DFT results

Formula & Symmetry & Theory & Bulk modulus B [GPa] \\
\hline
Sr$_{2}$H$_{3}$I & P$\bar{3}$m1 & r2SCAN+rVV10 & 37 \\
ScNiAsO & P4/nmm & r2SCAN & 107 \\
ZnGeAsP & I2$_{1}$2$_{1}$2$_{1}$ & r2SCAN & 77 \\
Hg$_{7}$Cd$_{8}$TaTe$_{8}$Se$_{8}$ & P1 & r2SCAN+rVV10 & 42 \\